Calculated properties

Crystal	Space group	System	Functional	Remark	Integrated spin density summed over all Hf sites [electrons]	Integrated spin density summed over all Mg sites [electrons]	Integrated spin density summed over all O sites [electrons]	Integrated spin density summed over all Si sites [electrons]
orthorhombic HfO2	Pca21	Mg_Hf-Si_Hf, charge -1, spin 1/2, about C1 symmetry	DD-PBE0 on HSE06 geometries	this charge is never the stable one; the electron may be partly the host's own	-0.01	0.00	1.02	-0.01